{"formula": "indium oxide chloride (InOCl)", "sg": "Pmmn, no. 59", "xc": "optB86b-vdW", "volume [Å³ per atom]": 19.7}